{"compound": "HfO2", "space_group": "Pca21", "system": "Y on Hf's site next to interstitial H, charge +1, spin 1/2, about C1 symmetry, nucleus: O with 2 Hf at 2.10 to 2.15 Å, 1 O at 2.36 Å and 1 Y at 2.39 Å, with the most spin", "method": "DD-PBE0 on HSE06 geometries", "remark": "the electron may be partly the host's own", "isotropic hyperfine parameter a for ¹⁷O [MHz]": -45.9, "¹⁷O anisotropic hfi parameter (A∥ − a)/2 [MHz]": -96.3, "nuclear quadrupole coupling constant of ¹⁷O [MHz]": -10.5, "net spin within the atom's Voronoi cell [electrons]": 0.619}